DFT results

Formula & Space group & Method & Result \\
\hline
PdMgSrSi₂ & F222 & SCAN & density of states within about 0.4 eV of the Fermi energy 0.331 states/eV per atom \\
La2NiPtZn & Cm & PBEsol & density of states within about 0.4 eV of the Fermi energy 0.759 states/eV per atom; highest Gamma-point phonon wavenumber of the calculated cell 183.4 cm^-1; excess enthalpy over a mechanical mixture of Immm La₂Ni₂Zn and Immm La₂Pt₂Zn -5.915 meV per atom \\